Calculated properties

Compound & System & Theory & Remark & Result \\
\hline
gaseous Ir(acac)2 & name: bis(acetylacetonato)iridium & binary-encounter-Bethe (BEB) theory on Hartree-Fock orbitals with an ωB97M-V threshold & not checked against measurements & total electron-impact ionization cross section at 8 eV 0.0988 Å²; total electron-impact ionization cross section at 10 eV 0.719 Å²; total electron-impact ionization cross section at 12 eV 2.05 Å² \\
gaseous Mn(OH)(Me-amd) & name: (N,N'-dimethylacetamidinato)(hydroxo)manganese & binary-encounter-Bethe (BEB) theory on G0W0 levels//ωB97X-D3(BJ) & not checked against measurements & total electron-impact ionization cross section at 8 eV 0.0110 Å²; total electron-impact ionization cross section at 10 eV 0.445 Å²; total electron-impact ionization cross section at 12 eV 1.34 Å²; total electron-impact ionization cross section at 15 eV 3.32 Å²; total electron-impact ionization cross section at 20 eV 7.79 Å²; total electron-impact ionization cross section at 30 eV 14.3 Å² \\